First-principles data

A surface Hf atom (bonded to 6 O, and to O of the adsorbate; 1.6 Å below the adsorbate-free surface's top heavy atom) beside the adsorbed product of the step O-H* + Ir(acac)3 → O-Ir(acac)2* + Hacac on hydroxylated m-HfO<sub>2</sub>(-111) with terminal and bridging OH coverages of 2.3 and 2.3 nm⁻² (surface coverage 0.76 nm⁻²) was studied in HSE06 ΔSCF on r2SCAN+rVV10 geometries (remark: its lab check passed, but had no case like this; the product may have lower forms; less sure for a transition metal in a compound), where its ΔBE(Hf 4f7/2) vs. the substrate peak equals 0.18 eV.

Within BEEF-vdW on rescaled rev-vdW-DF2 geometries, Ga in place of one Co atom in the top plane of the Co/Si-terminated CoSi2(110) surface (remark: the same calculation in rev-vdW-DF2 missed its lab check on pure metals) is found to have a substitutional formation energy E<sub>f</sub> (μ_Ga from gaseous GaH<sub>3</sub> minus 3/2 H<sub>2</sub>, μ_Co from ferromagnetic solid Co) of -0.82 eV and an energy change on moving the impurity to this site from an equivalent site 3.8 Å below the surface of -1.82 eV.

Within r2SCAN meta-GGA, the vacancy-magnesium pair (VIn–MgZn) in monoclinic InGaZnO<sub>4</sub> (space group P2/m, No. 10) (ordered-cation cell, In site, coordination number 6 (O), d<sub>avg</sub> = 2.19 Å, M = 2 μB (q = -1), M = 1 μB (q = -2)) (remark: the same atoms are lower as another defect; this method missed its lab check) is found to have a transition level ε(-/2-) measured from the VBM of 0.43 eV and a transition level ε(-/2-) measured down from the CBM of 1.36 eV.

a vacuum-separated ZrO<sub>2</sub> (011) slab containing 12 cation planes and constructed from the non-centrosymmetric orthorhombic structure (space group Pca2_1) (polar c axis, OH⁻ groups added to the positive face and H⁺ ions to the negative face, 1 of each per 38 Å² surface cell) was studied in r2SCAN+rVV10 (remark: not checked against measurements; the bare film is only metastable), where its E(products) − E(reactants) per pair of charges put on the faces when the bare slab takes up H<sub>2</sub>O equals -3.824 eV.

gaseous NbF4(NHtBu) (name: (tert-butylamido)tetrafluoroniobium) was studied in binary-encounter-Bethe (BEB) theory on Hartree-Fock orbitals with an ωB97M-V threshold (remark: not checked against measurements), where its 12 eV total electron ionisation (EI) cross-section equals 0.203 Å², its 15 eV total electron ionisation (EI) cross-section equals 0.766 Å², its 20 eV total electron ionisation (EI) cross-section equals 3.54 Å², its 30 eV total electron ionisation (EI) cross-section equals 9.56 Å², its 50 eV total electron ionisation (EI) cross-section equals 15.6 Å² and its 70 eV total electron ionisation (EI) cross-section equals 17.7 Å².

initially bare Nb(110), after adsorbing 6.5 I per nm² (0.92 nm² cell) was studied in r2SCAN+rVV10, where its number of cleaved back bonds in the supercell equals 0.

the reaction Ru(dmbd)(CO)3* → Ru(CH3C(CH)C(CH2)CH3)(CO)3* + H* on Ru(0001) precovered with 3.8 CO per nm² (1.59 nm² cell, dmbd: 2,3-dimethylbutadiene) was studied in harmonic transition-state theory on r2SCAN+rVV10//rev-vdW-DF2 (remark: the same calculation in rev-vdW-DF2 missed its lab check on clean surfaces' barriers; may be too fast, as any rise to the separated fragments isn't counted), where its base-10 logarithm of the reaction probability per incident gas molecule at 300 °C, if not blocked by the layer equals 0.0.

an O vacancy near the interface of amorphous Al2O3 on ZnO(11-20) (4.2 Å into the amorphous Al2O3 from interface 2, at a site bonded to 3 Al) was studied in r2SCAN meta-GGA (remark: one site in one model; not converged with the cell's size; a lower structure may be missing; the same calculation in HSE06 missed its lab check), where its effective U for charge state +1 equals -2.39 eV.

Cleavage along a (111) plane decorated with H interstitials in cubic Rh (space group Fm-3m, No. 225) (hydrogen sheet concentration 31.98/nm², equivalent to 2 in each primitive planar cell, neutral supercell, split at an interlayer distance of 2.19 Å) was studied in r2SCAN meta-GGA (remark: the guests' form in the crystal is probably only metastable), where its relaxed ΔW<sub>sep</sub> per H atom (bulk-to-surface E<sub>seg</sub>, negative if embrittling) equals -0.78 eV and its relative change in relaxed W<sub>sep</sub> vs. the pure crystal equals -88.0 %.

Within PBEsol on r2SCAN geometries, Y interstitial in a-Ti<sub>42</sub>Si<sub>8</sub>N<sub>50</sub> (seeded in the largest open-volume sites and relaxed, site-averaged) (remark: not checked against measurements; a learned potential made the glass; the glass settled further at some sites) is found to have an E<sub>sol</sub> (ref. bulk Y) of -1.97 eV.

Within PBEsol on HSE06 geometries, Hf on Si's site next to Sn on Si's site in alpha-quartz SiO2 (space group P3221) (charge +1, spin 1/2, about C1 symmetry, nucleus: Si with 4 O at 1.61 to 1.62 Å, 4.74 Å from the atom with the most spin) (remark: the isotropic part lacks core polarization) is found to have an isotropic hyperfine constant a(²⁹Si) of 0.77 MHz and an axial spin-dipolar term b of the ²⁹Si A-tensor (A∥ = a<sub>iso</sub> + 2b) of -0.08 MHz.

Within LAK on r2SCAN geometries, a Ga atom (bonded to 4 O; 3.84 Å from the defect) at an O vacancy (charge +2; the missing O was bonded to 2 Ga and 1 Zn; nearest metals Zn at 2.5 Å, Ga at 2.9 Å, Ga at 2.9 Å, Zn at 2.9 Å and Ga at 3.1 Å) in a-GaZnO (Ga:Zn = 1:1) (remark: such values missed their lab check; a learned potential made the glass; includes a lasting rearrangement of the glass) is found to have a quadrupole interaction constant C_Q of the ⁷¹Ga nucleus of -18.2 MHz.

a Si dangling bond (backed by two Si and one Ge) near the interface of SiO2 on Si0.5Ge0.5(001) strained to Si (0.8 Å into the Si0.5Ge0.5 from interface 2, total charge 0, reaction: Si-H + HF → Si-F + H2) was studied in RPBE (remark: one path at one site in one model; not checked against measurements), where its transition state (TS) energy with the non-interacting neutral passivated defect and HF gas molecule as the reference equals 1.78 eV, its final-state energy E<sub>FS</sub> measured from the neutral passivated site and gas-phase HF at infinite separation equals 0.22 eV and its reaction energy for infinitely separated reactants and products equals -0.67 eV.

Within PBEsol ΔSCF on r2SCAN geometries, the hydrogen-silicon pair (H<sub>i</sub>–Si<sub>Hf</sub>) in hafnon (HfSiO<sub>4</sub>) (charge -1, atom: O with 1 Si at 1.58 Å and 1 Hf at 2.06 Å, 1.8 Å from the defect) (remark: such values missed their lab check) is found to have an O 1s binding energy shift with respect to the pristine bulk of -1.55 eV.

Within HISS + one-dimensional multiphonon theory with HSE06 coupling, the hydrogen-vacancy pair (H<sub>i</sub>–V<sub>O</sub>) in ordered Hf<sub>0.5</sub>Zr<sub>0.5</sub>O<sub>2</sub> (space group Pc, No. 7) (at an O site coordinated by 1 Hf and 2 Zr (mean distance 2.11 Å), magnetic moment 0 μB in charge state +1 and 1 μB in charge state 0) (remark: one charge is never the lowest (negative U); near or past the s-wave limit, so it only shows fast capture; such values missed their lab check badly, and real capture can be far faster) is found to have a σ<sub>n</sub> (direct multiphonon, 300 K, q = +1) of 2.1e-13 cm².

Re-for-Ni substitution in amorphous Ni<sub>55</sub>W<sub>45</sub> (mean across local environments, one per site) was studied in r2SCAN meta-GGA (remark: this method missed its lab check; a learned potential made the glass; only 1 site gave a value; sites were chosen for an easy hop of the host's atom), where its E<sub>a</sub>(vacancy hop) − E<sub>a</sub>(Ni self-hop), from barrier difference minus vacancy binding equals 0.01 eV.